crystal & case & functional & remark & result \\
\hline
amorphous HfO2 with 6.7 OH per nm² & reaction C4H11O3Si* + H* → Si(nBu)(OH)3 at a full inhibitor layer of butyltrihydroxysilane (bound by Si(nBu)(OH)3 + OH* → SiC4H11O3* + H2O; 4.2 per nm²), 1.19 nm² cell & transition-state theory on r²SCAN+rVV10 & this method missed its lab check on layers' densities and losses; one patch of a glass that a learned potential made; the reference surface relaxed to a lower form & base-10 logarithm of the product desorption rate constant in s⁻¹ at 250 °C 0.4 \\
bare (110) face of tungsten & reaction Hf(NMe2)4 → C8H23HfN4* + H* (by C-H scission; Hf(NMe2)4 = tetrakis(dimethylamido)hafnium) at a full inhibitor layer of pinacolborane (bound by HBpin → BC6H12O2* + ½ H2; 2.7 per nm²), 1.48 nm² cell, gas at 10 Pa & transition-state theory on optB88-vdW//r²SCAN+rVV10 & not checked against measurements; a product has no bond to the surface, and might desorb; assumes that the H is carried off; with estimated vibrations & log10(r_net / s⁻¹) per site at 150 °C, competing reactions neglected -21.5; log10(r_net / s⁻¹) per site at 250 °C, competing reactions neglected -18.7; log10(r_net / s⁻¹) per site at 350 °C, competing reactions neglected -16.7 \\